| crystal | symmetry | method | E_form [eV atom⁻¹] |
|---|---|---|---|
| Sn5Si9 | Imm2, #44 | PBEsol | 0.1 |
| Al3InSb2As2 | Pmm2, #25 | PBE+D3 | -0.3 |
| MgHgSe2 | P-6m2, #187 | PBE+D3(BJ) | -0.6 |
| Ta3Ni4B7 | Cmcm, #63 | PBE | -0.6 |
| TiCoGe | P-62m | PBEsol | -0.7 |
| ZrSn2N4 | Pm | PET-OMat-S (machine-learned potential) | -0.3 |
| HfZrO3Te | Pmm2, #25 | PBEsol | -2.7 |
| TiTa | P-3m1 | PBEsol | 0.2 |